aqueous [Bi(C6H4O2)(OH)(H2O)2], roughly square pyramidal, singlet, ligand bound by 2 phenolic O; ligand, in any protonation state: catecholate
functional: B3LYP-D4/C-PCM with no outer waters
shortest bond length from Bi to the ligand's phenolic O: 2.206 Å
longest bond length from Bi to the ligand's phenolic O: 2.216 Å
r(Bi-OH): 2.154 Å
shortest Bi–O(aqua) bond length: 2.674 Å
longest Bi–water bond distance: 2.693 Å